First-principles data

At the B3LYP-D4/C-PCM level, the first intermediate in the cleavage of the Ga–As bond of the GaAs cluster model Ga(OH)₂(H₂O)-AsH₂ by H₃PO₄ in aqueous solution (no further explicit waters, etchant at 1 mol/L, a path on which the metal first binds the new group; at this point: with the bond whole and a new group other than water on the metal) shows an interatomic distance r(Ga-As) for the bond to the departing group of 2.409 angstrom. At the B3LYP-D4/C-PCM level, the first transition state in the aqueous cleavage of the Ga-As bond of Ga(OH)2(H2O)-AsH2 (a cluster model of GaAs) by acid hydrolysis with H3O⁺ (6 further explicit waters, etchant at 1 mol/L, hydrolysis; at this point: 3 H transfers) shows an interatomic distance r(Ga-As) for the bond to the departing group of 2.426 angstrom and an imaginary frequency magnitude of 1072 cm^-1. According to B3LYP-D4/C-PCM, the intermediate that forms as the OH⁻ ion splits the Ga–As bond of an aqueous Ga(OH)₂(H₂O)-AsH₂ cluster used to model GaAs (6 further explicit waters, etchant at 1 mol/L, hydrolysis; at this point: with the bond broken and no new group other than water on the metal) has an interatomic distance r(Ga-As) for the bond to the departing group of 4.149 angstrom.